Calculated properties

## orthorhombic Ca3Au2In9 (Immm)
r2SCAN results
width of hyperbolic range: 0.00 eV
mean interband ε2 from 800 to 2500 nm: 50

## tetragonal BaMgRhSi (P4/nmm)
r2SCAN results
width of hyperbolic range: 0.00 eV
mean interband ε2 from 800 to 2500 nm: 26

## 1T-platinum ditelluride
r²SCAN+rVV10 results
width of hyperbolic range: 0.00 eV
mean interband ε2 from 800 to 2500 nm: 37

## tetragonal SrIn4 (I4/mmm)
r2SCAN results
width of hyperbolic range: 0.33 eV
mean interband ε2 from 800 to 2500 nm: 27